Calculated properties

[r2SCAN+rVV10] bare bixbyite Y2O3(111), top Y atom (originally bonded to 5 O) carrying 3 Cl (the surface has 3 H on its O atoms), 1.94 nm² cell (remark: a state may be metastable): Bader charge of the Y atom = 2.14 e, total Bader charge of the ligands = -2.39 e, outward displacement of the Y atom = 0.09 Å, length of the Y atom's shortest bond to the surface = 2.07 Å, number of the Y atom's remaining bonds to the surface = 3
[r²SCAN] CuAu-ordered GaAlAs2 (P-4m2), Y on Ga's site, an ordered alloy: Bader charge of the Y atom (defect charge 0) = 1.80 e
[r²SCAN] quartz-type germanium oxide, substitutional yttrium on the germanium site (Y_Ge): Bader charge of the Y atom (defect charge +3) = 2.28 e, Bader charge of the Y atom (defect charge +1) = 2.27 e, Bader charge of the Y atom (defect charge -1) = 2.25 e
[r²SCAN] alpha-TeO2 (P41212), Y on Te's site (remark: this charge state isn't settled): Bader charge of the Y atom (defect charge +2) = 2.31 e, Bader charge of the Y atom (defect charge -1) = 2.30 e